Computed values

## CaGe in Cmcm
LDA results
remark: without LO-TO splitting
maximum zone-center phonon frequency (no LO-TO splitting): 230 cm⁻¹

## PbZnS$_{2}$ in Pmn2$_{1}$, at 1 GPa
r2SCAN results
calculated lowest direct bandgap: 1.279 eV

## BaSrV$_{2}$O$_{7}$ in C2
vdW-DF-C09 results
formation energy per atom: -3.12 eV atom⁻¹

## Rb$_{5}$Na$_{3}$S$_{4}$ in Pm
PBEsol results
electron band mass: 0.31 m_e